Crystal; Space group; System; Functional; Vacuum work function [eV]
La₃P₂Te(10-10); P-3m1; outermost layer La (out of LaP), subsurface P (out of LaP) and LaTe; r2SCAN+rVV10; 2.34